{"formula": "GdNb2Mo2H4", "sg": "I4/mmm", "xc": "DFT (r2SCAN)", "largest atomic magnetic moment [μ_B]": 6.87, "J_s [T]": 0.77, "magnitude of the spin polarisation P at the Fermi energy [%]": 13, "lowest energy among non-FM spin configurations, referenced to FM [meV per magnetic atom]": 0.3}
{"formula": "Li2NiTiO4", "sg": "I-4m2, tetragonal", "xc": "DFT (r2SCAN)", "largest atomic magnetic moment [μ_B]": 1.56, "J_s [T]": 0.00, "lowest energy among non-FM spin configurations, referenced to FM [meV per magnetic atom]": -113}
{"formula": "Na6TiI8", "sg": "Fm-3m, cubic", "xc": "DFT (r2SCAN)", "remark": "the magnetic order is undecided", "largest atomic magnetic moment [μ_B]": 1.71, "J_s [T]": 0.04, "lowest energy among non-FM spin configurations, referenced to FM [meV per magnetic atom]": 0.0}
{"formula": "NaV4O10", "sg": "P21/c, monoclinic", "xc": "r2SCAN+U", "remark": "the magnetic order is undecided", "largest atomic magnetic moment [μ_B]": 0.56, "J_s [T]": 0.00, "lowest energy among non-FM spin configurations, referenced to FM [meV per magnetic atom]": 0.0}
{"formula": "Li2NbF6", "sg": "P-31m", "xc": "DFT (r2SCAN)", "largest atomic magnetic moment [μ_B]": 0.50, "J_s [T]": 0.12, "lowest energy among non-FM spin configurations, referenced to FM [meV per magnetic atom]": 0.0}
{"formula": "K2Fe6O9", "sg": "P-1, triclinic", "xc": "r2SCAN+U", "largest atomic magnetic moment [μ_B]": 3.81, "J_s [T]": 0.00, "lowest energy among non-FM spin configurations, referenced to FM [meV per magnetic atom]": -206}
{"formula": "MnPd2F6", "sg": "R3", "xc": "hybrid DFT (HSE06)", "largest atomic magnetic moment [μ_B]": 4.24, "J_s [T]": 0.43, "lowest energy among non-FM spin configurations, referenced to FM [meV per magnetic atom]": 12}
{"formula": "Co3OF4", "sg": "Imm2, orthorhombic", "xc": "r2SCAN+U", "largest atomic magnetic moment [μ_B]": 2.62, "J_s [T]": 0.00, "lowest energy among non-FM spin configurations, referenced to FM [meV per magnetic atom]": -26.7}